First-principles data

Within ωB97M-V/SMD//B3LYP-D4, the second intermediate in the aqueous cleavage of the Si-O bond of Si(OH)F2-OSiH3 (a cluster model of SiO2) by H2SO4 (3 further explicit waters, etchant at 1 mol/L, its parts already together, associative path; at this point: adduct) is found to have a bond order (Wiberg) of the Si–O linkage to the departing fragment of 0.38, an IAO net charge q(Si) of the central atom of 1.99 e and an intrinsic atomic orbital (IAO) charge of the departing oxygen of -0.83 e.

Within r2SCAN on r2SCAN+rVV10 geometries, Sc substituting for Al paired with an N vacancy at the 180° domain wall on (21-30) in wurtzite AlN (IDB* with kinks 2.5 u.c. apart, migration step = shift of the existing kinks, q = +1, r1 = (0.333, 0.667, 0), r2 = (0.667, 0.333, 0) (fractional, nonpolar parent cell), A_wall = 82 Å² per defect) (remark: not checked against measurements; uncorrected for its images' field, which can attract the wall) is found to have an Eb to the domain wall (positive if attractive) of 0.370 eV and a magnitude of ΔE between the domains on either side of the wall of 0.000 eV.

Within PBEsol (partly with r2SCAN force constants) + T-matrix and Boltzmann transport, Bi on Ge's site in zinc-blende GeSi in F-43m (ordered model, charge +1, no free-carrier scattering) (remark: the same calculation in r2SCAN missed its lab check on dopants that give free carriers; the real, disordered material conducts heat much less well) is found to have a defect concentration for a 10% reduction in lattice thermal conductivity at 300 K of 9.8e+17 cm⁻³ and a defect concentration for a 50% reduction in lattice thermal conductivity at 300 K of 4.2e+19 cm⁻³.

Fe on Al's site in α-Al2O3 in R-3c (charge -1, spin 2, about C1 symmetry, nucleus: O with 3 Al at 1.81 to 1.93 Å and 1 Fe at 2.14 Å, 2.14 Å from the atom with the most spin, mean of 3 alike) was studied in DFT-HSE06, where its ¹⁷O Fermi contact term equals -10.2 MHz, its uniaxial hyperfine constant b of the oxygen-17 nucleus (A∥ = a + 2b) equals -2.22 MHz, its ¹⁷O quadrupole coupling constant equals 2.54 MHz, its asymmetry parameter η equals 0.66, its local spin population from Voronoi analysis equals 0.046 electrons and its Ns↑ − Ns↓ in the atom's PAW sphere equals 0.005 electrons.